First-principles data

Q: What does PBEsol give for Y,Gd-codoped t-HfO₂ (P42/nmc) with 3.12% Y and 3.12% Gd on the cation sublattice and 1.56% of O sites vacant for charge compensation (zero external stress, random alloy modelled by one Hf₃₀YGdO₆₃ SQS) (remark: not checked against measurements)?
A: The shortest cell edge in the pseudocubic setting is 5.065 Å, the length of the middle pseudocubic axis is 5.074 Å and the longest pseudocubic lattice parameter is 5.146 Å.

Task: estimate the r2SCAN result for Hf₀.₅Zr₀.₅O₂:Ni (6.25 cat%) in the monoclinic P21/c phase with compensating V_O on 3.12% of sites (zero external stress, random alloy modelled by one Hf₁₅Zr₁₅Ni₂O₆₂ SQS) (remark: not checked against measurements).
Answer: shortest cell edge in the pseudocubic setting 5.138 Å, length of the middle pseudocubic axis 5.181 Å and longest pseudocubic lattice parameter 5.310 Å

Task: estimate the PBEsol result for charge-compensated Dy-doped tetragonal Hf₀.₅Zr₀.₅O₂ (P42/nmc) with Dy on 12.5% of cation sites and vacancies on 3.12% of O sites (zero external stress, random alloy modelled by one Hf₁₄Zr₁₄Dy₄O₆₂ SQS) (remark: not checked against measurements; the tetragonal cell is distorted, and is tetragonal only on average; nearer to cubic than to tetragonal).
Answer: shortest cell edge in the pseudocubic setting 5.108 Å, length of the middle pseudocubic axis 5.117 Å and longest pseudocubic lattice parameter 5.124 Å

Task: estimate the HSE06 result for Hf₀.₅Zr₀.₅O₂:La (6.25 cat%) in the monoclinic P21/c phase with compensating V_O on 1.56% of sites (zero external stress, random alloy modelled by one Hf₁₅Zr₁₅La₂O₆₃ SQS) (remark: not checked against measurements).
Answer: shortest cell edge in the pseudocubic setting 5.164 Å, length of the middle pseudocubic axis 5.228 Å and longest pseudocubic lattice parameter 5.334 Å

Q: What does PBEsol give for antipolar Pbca-Hf₀.₅Zr₀.₅O₂ with 6.25% of the host cations replaced by gallium and 1.56% of the oxygen sites left vacant to compensate (polar-phase (111) in-plane lattice, ε∥ = -3%, this phase in its lowest-energy epitaxial orientation, single quasirandom Hf₁₅Zr₁₅Ga₂O₆₃ supercell) (remark: not checked against measurements)?
A: The shortest cell edge in the pseudocubic setting is 4.943 Å, the length of the middle pseudocubic axis is 5.016 Å and the longest pseudocubic lattice parameter is 5.169 Å.

Task: estimate the r2SCAN result for Ge-doped tetragonal Hf₀.₂₅Zr₀.₇₅O₂ (P42/nmc) with 3.12% of the cation sites substituted (zero external stress, random alloy modelled by one Zr₂₄Hf₇GeO₆₄ SQS) (remark: not checked against measurements).
Answer: shortest cell edge in the pseudocubic setting 5.079 Å, length of the middle pseudocubic axis 5.080 Å and longest pseudocubic lattice parameter 5.220 Å

Task: estimate the LDA result for Al,Si-codoped t-ZrO₂ (P42/nmc) with 6.25% Al and 3.12% Si on the cation sublattice and 1.56% of O sites vacant for charge compensation (zero external stress, random alloy modelled by one Zr₂₉Al₂SiO₆₃ SQS) (remark: not checked against measurements).
Answer: shortest cell edge in the pseudocubic setting 5.017 Å, length of the middle pseudocubic axis 5.041 Å and longest pseudocubic lattice parameter 5.075 Å

Task: estimate the r2SCAN result for gadolinium-doped Hf₀.₅Zr₀.₅O₂ in the polar Pca2_1 phase, Gd on 6.25% of cation sites with compensating V_O on 1.56% of O sites (polar-phase (001) in-plane lattice, ε∥ = -1%, this phase in its lowest-energy epitaxial orientation, single quasirandom Hf₁₅Zr₁₅Gd₂O₆₃ supercell) (remark: not checked against measurements).
Answer: shortest cell edge in the pseudocubic setting 5.020 Å, length of the middle pseudocubic axis 5.143 Å and longest pseudocubic lattice parameter 5.231 Å

Task: estimate the PBEsol result for antipolar orthorhombic (Pbca) ZrO₂ with Si on 6.25% of cation sites and uncompensated O vacancies on 3.12% of O sites (zero external stress, random alloy modelled by one Zr₃₀Si₂O₆₂ SQS) (remark: not checked against measurements).
Answer: shortest cell edge in the pseudocubic setting 5.002 Å, length of the middle pseudocubic axis 5.075 Å and longest pseudocubic lattice parameter 5.222 Å

Q: What does r2SCAN give for lanthanum and fluorine co-doped monoclinic ZrO₂ (P21/c) with cation-site and anion-site dopant fractions of 12.5% and 6.25% respectively (zero external stress, random alloy modelled by one Zr₂₈La₄O₆₀F₄ SQS) (remark: not checked against measurements)?
A: The shortest cell edge in the pseudocubic setting is 5.258 Å, the length of the middle pseudocubic axis is 5.263 Å and the longest pseudocubic lattice parameter is 5.423 Å.

Task: estimate the r2SCAN+rVV10 result for antipolar HfO₂ (orthorhombic, Pbca, No. 61) with cation-site occupancies of 6.25% Al and 3.12% Ti and a compensating O-site vacancy fraction of 1.56% (zero external stress, random alloy modelled by one Hf₂₉Al₂TiO₆₃ SQS) (remark: not checked against measurements).
Answer: shortest cell edge in the pseudocubic setting 4.971 Å, length of the middle pseudocubic axis 5.016 Å and longest pseudocubic lattice parameter 5.187 Å

Task: estimate the LDA result for tetragonal (P42/nmc) ZrO2 with Y on 6.25% of the cation sites, Gd on 6.25% of the cation sites and compensating vacancies on 3.12% of the O sites (stress-free, one quasi-random Zr28Y2Gd2O62 cell) (remark: not checked against measurements).
Answer: shortest cell edge in the pseudocubic setting 5.074 Å, length of the middle pseudocubic axis 5.077 Å and longest pseudocubic lattice parameter 5.090 Å

Q: What does HSE06 give for tetragonal P42/nmc Hf₀.₅Zr₀.₅O₂ co-doped with Ta on 6.25% of cation sites and N on 3.12% of anion sites (zero external stress, random alloy modelled by one Hf₁₅Zr₁₅Ta₂O₆₂N₂ SQS) (remark: not checked against measurements; the tetragonal cell is distorted, and is tetragonal only on average)?
A: The shortest cell edge in the pseudocubic setting is 5.066 Å, the length of the middle pseudocubic axis is 5.096 Å and the longest pseudocubic lattice parameter is 5.222 Å.

Task: estimate the r2SCAN+rVV10 result for the P21/c monoclinic phase of HfO₂ with Si dopants occupying 6.25% of cation sites (polar-phase (111) in-plane lattice, ε∥ = 0%, this phase in its lowest-energy epitaxial orientation, single quasirandom Hf₃₀Si₂O₆₄ supercell) (remark: not checked against measurements; the monoclinic phase is strongly distorted).
Answer: shortest cell edge in the pseudocubic setting 5.015 Å, length of the middle pseudocubic axis 5.151 Å and longest pseudocubic lattice parameter 5.388 Å

Q: What does r2SCAN give for monoclinic (P21/c) ZrO2 with Mg on 6.25% of the cation sites and compensating vacancies on 3.12% of the O sites (clamped to the polar phase's (001) plane at 0% biaxial strain, in its own lowest orientation, one quasi-random Zr30Mg2O62 cell) (remark: not checked against measurements)?
A: The shortest cell edge in the pseudocubic setting is 5.077 Å, the length of the middle pseudocubic axis is 5.257 Å and the longest pseudocubic lattice parameter is 5.317 Å.

Q: What does r2SCAN give for charge-compensated Y-doped tetragonal HfO₂ (P42/nmc) with Y on 6.25% of cation sites and vacancies on 1.56% of O sites (polar-phase (111) in-plane lattice, ε∥ = 0%, this phase in its lowest-energy epitaxial orientation, single quasirandom Hf₃₀Y₂O₆₃ supercell) (remark: not checked against measurements; the tetragonal cell is distorted, and is tetragonal only on average)?
A: The shortest cell edge in the pseudocubic setting is 5.089 Å, the length of the middle pseudocubic axis is 5.093 Å and the longest pseudocubic lattice parameter is 5.202 Å.

Q: What does r2SCAN give for antipolar orthorhombic (Pbca) ZrO2 with Mg on 3.12% of the cation sites and compensating vacancies on 1.56% of the O sites (clamped to the polar phase's (111) plane at -2% biaxial strain, in its own lowest orientation, one quasi-random Zr31MgO63 cell) (remark: not checked against measurements)?
A: The shortest cell edge in the pseudocubic setting is 5.018 Å, the length of the middle pseudocubic axis is 5.075 Å and the longest pseudocubic lattice parameter is 5.231 Å.

Task: estimate the LDA result for Ge-doped tetragonal Hf₀.₅Zr₀.₅O₂ (P42/nmc) with 6.25% of the cation sites substituted (polar-phase (111) in-plane lattice, ε∥ = +2%, this phase in its lowest-energy epitaxial orientation, single quasirandom Hf₁₅Zr₁₅Ge₂O₆₄ supercell) (remark: not checked against measurements; the tetragonal cell is distorted, and is tetragonal only on average).
Answer: shortest cell edge in the pseudocubic setting 5.016 Å, length of the middle pseudocubic axis 5.072 Å and longest pseudocubic lattice parameter 5.164 Å

Task: estimate the LDA result for tetragonal P42/nmc Hf₀.₅Zr₀.₅O₂ co-doped with Sc on 6.25% of cation sites and F on 3.12% of anion sites (zero external stress, random alloy modelled by one Hf₁₅Zr₁₅Sc₂O₆₂F₂ SQS) (remark: not checked against measurements).
Answer: shortest cell edge in the pseudocubic setting 5.020 Å, length of the middle pseudocubic axis 5.020 Å and longest pseudocubic lattice parameter 5.108 Å

Q: What does HSE06 give for charge-compensated Tm-doped tetragonal ZrO₂ (P42/nmc) with Tm on 12.5% of cation sites and vacancies on 3.12% of O sites (zero external stress, random alloy modelled by one Zr₂₈Tm₄O₆₂ SQS) (remark: not checked against measurements)?
A: The shortest cell edge in the pseudocubic setting is 5.112 Å, the length of the middle pseudocubic axis is 5.118 Å and the longest pseudocubic lattice parameter is 5.155 Å.

Q: What does r2SCAN give for charge-compensated Ca-doped tetragonal ZrO₂ (P42/nmc) with Ca on 3.12% of cation sites and vacancies on 1.56% of O sites (polar-phase (111) in-plane lattice, ε∥ = +2%, this phase in its lowest-energy epitaxial orientation, single quasirandom Zr₃₁CaO₆₃ supercell) (remark: not checked against measurements; the tetragonal cell is distorted, and is tetragonal only on average)?
A: The shortest cell edge in the pseudocubic setting is 5.137 Å, the length of the middle pseudocubic axis is 5.140 Å and the longest pseudocubic lattice parameter is 5.258 Å.

Q: What does r2SCAN give for o-HfO₂ (Pca2₁, polar) (in-plane lattice fixed to the polar phase's (111) plane at -2% biaxial strain, most stable orientation of this phase) (remark: not checked against measurements)?
A: The shortest cell edge in the pseudocubic setting is 4.994 Å, the length of the middle pseudocubic axis is 5.027 Å and the longest pseudocubic lattice parameter is 5.198 Å.

Q: What does PBEsol give for scandium-doped Hf₀.₅Zr₀.₅O₂ in the polar Pca2_1 phase, Sc on 6.25% of cation sites with compensating V_O on 1.56% of O sites (polar-phase (111) in-plane lattice, ε∥ = -1%, this phase in its lowest-energy epitaxial orientation, single quasirandom Hf₁₅Zr₁₅Sc₂O₆₃ supercell) (remark: not checked against measurements)?
A: The shortest cell edge in the pseudocubic setting is 5.022 Å, the length of the middle pseudocubic axis is 5.052 Å and the longest pseudocubic lattice parameter is 5.207 Å.

Q: What does PBEsol give for the P21/c monoclinic phase of Hf₀.₅Zr₀.₅O₂ with Si dopants occupying 6.25% of cation sites (zero external stress, random alloy modelled by one Hf₁₅Zr₁₅Si₂O₆₄ SQS) (remark: not checked against measurements)?
A: The shortest cell edge in the pseudocubic setting is 5.117 Å, the length of the middle pseudocubic axis is 5.121 Å and the longest pseudocubic lattice parameter is 5.330 Å.